[DFT (r2SCAN)] NbWS4 (space group P-6m2), neutral sulfur vacancy: vacancy formation energy of the most electronegative element = 2.48 eV, total magnetic moment change ΔM upon vacancy formation = 1.14 μ_B
[r²SCAN+rVV10] CaAgAs (space group Pnma): ρ_calc = 5.84 g/cm^3, energy relative to competing phases = 15 meV per atom, cohesive energy per atom = 3.71 eV per atom
[TASK] CaSi2O5 (space group Pbam): calculated electronic band gap = 7.55 eV
[r²SCAN+U] Cu3(AsO4)2 (space group P-1): maximum local magnetic moment = 0.74 μ_B, μ_0M_s = 0.00 T, energy of the lowest non-ferromagnetic order relative to the ferromagnetic state = -13 meV per magnetic atom